When a 4-atom Cu cluster on bare Si(100), with buckled dimers (p(2×2)) (lowest form found, unreacted with the surface) is calculated with rev-vdW-DF2 (remark: the same calculation in r2SCAN+rVV10 missed its lab check; may include a change of the surface itself; an atom lies within the surface), the dissociation energy for loss of one atom as an isolated adatom is 0.34 eV.
When a 5-atom Al cluster on α-cristobalite SiO2(101) with 4.9 single silanols per nm² (lowest form found, unreacted with the surface) is calculated with PBEsol (remark: the same calculation in r2SCAN+rVV10 missed its lab check; may include a change of the surface itself; rests on an intact structure that is metastable against reacting with the surface), the dissociation energy for loss of one atom as an isolated adatom is 2.08 eV.